PET-OMAD-S (machine-learned potential) predicts that a (010) slab of MgHgS2 [Cm, no. 8] (3.8 Å slab) has a surface energy of 0.34 J/m2.
GGA-PBEsol gives vanadium at the tellurium position in double perovskite Ba2MgTeO6 (1 in every 4 substituted) (remark: doubtful) a total spin moment per cell of 0.302 Bohr magnetons and a largest single-site spin moment (m_max) of 0.023 Bohr magnetons.
rMS-RPBEl gives a neutral sodium-site vacancy (V_Na) (site 1 of 2) in Na2MnSnSe4 [P-4, no. 81] (supercell of 32 atoms) a total spin moment per cell of 1 Bohr magnetons and a largest single-site spin moment (m_max) of 4.381 Bohr magnetons.
HSEsol gives Cd substituting for Zr in β-ZrSi [Cmcm] (8.33% Cd) a near-Fermi-level density of states (DOS, window half-width ≈ 0.4 eV) of 0.301 states/eV per atom.
r2SCAN+D3(BJ) gives Si substituting for C (site 1 of 2) in Ti2CN [P-1] (1 in 6) a ΔE_sub of 4.49 eV.
SevenNet-l3i5 (machine-learned potential) predicts that a (110) slab of Ti2RuNiSb2 [I-42d, no. 122] (8.5 Å slab) has a surface energy of 1.22 J/m2.
r²SCAN gives YSbS3 [P21/m, no. 11] a ΔH_f of -1.34 eV atom⁻¹.
HISS predicts that the (10-11) surface of ScCr6Ge6 [P6/mmm] (3.8 Å film) has a near-Fermi-level density of states (DOS, window half-width ≈ 0.2 eV) of 0.256 states/eV per atom.
r2SCAN+SOC gives palladium at the germanium position (Pd_Ge) in Y5Ge3 [P63/mcm, no. 193] (1 in every 12 substituted) a near-Fermi-level density of states (DOS, window half-width ≈ 0.4 eV) of 0.608 states/eV per atom.
r²SCAN predicts that phosphorus at the sulfur position (P_S) (site 1 of 3) in Cu2GeS3 [Fdd2, no. 43] (1 in every 12 substituted) has a ΔE_sub of 1.12 eV.
HSE gives LaYNi2O5 [Pm, no. 6] a ΔH_f of -2.54 eV atom⁻¹.
PET-OMAD-S (machine-learned potential) predicts that TiIr5 [Cmmm, no. 65] (remark: without LO-TO splitting) has a highest optical phonon frequency at Γ of 267 1/cm.